Calculated properties

gaseous Mo(Me-amd), name: (N,N'-dimethylacetamidinato)molybdenum
functional: r2SCAN-D4//ωB97X-D3(BJ)
remark: the quartet is spin-contaminated, so the true gap may differ much
electronic energy difference E(quartet) − E(sextet): 0.67 eV

gaseous MoH2⁻, sextet, anion of: molybdenum dihydride
functional: r2SCAN-D4//ωB97X-D3(BJ)
remark: the quartet is spin-contaminated, so the true gap may differ much
electronic energy difference E(quartet) − E(sextet): 0.58 eV

gaseous WF, name: tungsten monofluoride
functional: ωB97M-V//ωB97X-D3(BJ)
electronic energy difference E(quartet) − E(sextet): 0.24 eV

gaseous FeO(OH)2⁻, sextet, anion of: dihydroxooxoiron
functional: ωB97M-V//ωB97X-D3(BJ)
electronic energy difference E(quartet) − E(sextet): 0.24 eV

gaseous Mo(dmae), name: (2-dimethylaminoethoxo)molybdenum
functional: PBE0-D3(BJ)//ωB97X-D3(BJ)
remark: the quartet is spin-contaminated, so the true gap may differ much
electronic energy difference E(quartet) − E(sextet): 0.68 eV

gaseous FeI, name: iron monoiodide
functional: ωB97M-V//ωB97X-D3(BJ)
remark: a ground state's spin is unsure
electronic energy difference E(quartet) − E(sextet): -0.26 eV

gaseous FeCl, name: iron monochloride
functional: PBE0-D3(BJ)//ωB97X-D3(BJ)
remark: the quartet is spin-contaminated, so the true gap may differ much; a ground state's spin is unsure
electronic energy difference E(quartet) − E(sextet): 0.19 eV

gaseous WMe, name: methyltungsten
functional: ωB97M-V//ωB97X-D3(BJ)
electronic energy difference E(quartet) − E(sextet): 0.41 eV